First-principles data

* GaAl2Sb3 (P3m1, no. 156), substitutional mercury impurity at the aluminum site (Hg(Al)) (site 1 of 4), 6.25% Hg: SCAN computed largest E_g near the Fermi energy 0.278 eV, computed energy of the lowest unoccupied state relative to the highest occupied state 0.000 eV
* HfZrO4, (010) film, about 10 Å thick (on the ordered crystal's own axes), with Se for the outermost O: HSE06@PBE electron affinity 3.9 eV
* GeSi4C(010) slab (Cm, no. 8), 7.2 Å film: DFT (PBE) (remark: doubtful: the gap is so narrow that the bands may be crossed or inverted) computed direct band gap 0.370 eV
* Ca3BN3 (P4/mmm), (110) surface, 12.5 Å film: DFT (PBEsol) average nearest-neighbour interatomic distance 1.885 Å, slab thickness d between the centres of the outermost atoms 10.01 Å, minimum atomic pair distance r_min 1.353 Å